Simulation summary

tetragonal Co1 Ge1 Li1 (P4/nmm); DFT-PBE; atomic volume 15 A^3/atom
monoclinic Na2 O4 Zn3 (C2/m); DFT-HSE06; theoretical Eg (direct) 2.59 eV
monoclinic Sr(HSO4)2·H2O (C2); an optimally tuned hybrid (PBE-based, with a spin-orbit correction); theoretical Eg,dir − Eg,fund (OT hybrid functional) 0.15 eV
cubic F1 Lu1 O1 (F-43m); DFT-HSE06; theoretical Eg (direct) 7.38 eV; mass density 9.37 g/cc
orthorhombic O7 Po1 V2 (F222); DFT-r2SCAN; atomic volume 21 A^3/atom
trigonal Ba1 Ge1 H1 In1 (P3m1); DFT-r2SCAN; theoretical Eg (direct) 0.57 eV
trigonal As1 Cr1 O3 (P-31c); r2SCAN+rVV10; mass density 4.52 g/cc; energy relative to the most stable decomposition products -4 meV per atom; cohesive energy (E_coh) 4.97 eV per atom
MgV5O6 (R-3m); r2SCAN+U; atomic volume 10 A^3/atom